Simulation summary

At the r2SCAN with HSE06 band edges level, KBi2CuS4 (space group Cmc2_1) (remark: only lower bounds) shows a p-type pinning level above the valence band edge of 0.58 eV and an EC − EF at the n-type dopability limit of 0.38 eV.

At the r2SCAN level, diffusion of the Ga_Sn-V_Sn complex in rutile SnO2 (q=-5) (remark: r2SCAN's barrier changed by -0.32 eV from the smaller supercell to the larger, so it may not be converged in the cell's size; The guest and the vacancy have formal charges of one sign, so they may repel, and be kept together only by the definition) shows a migration barrier height along [0 0 1] of 2.01 eV, a highest transition-state energy among solute hops of 1.87 eV and an upper bound to the energy barrier for migration in three dimensions of 2.07 eV.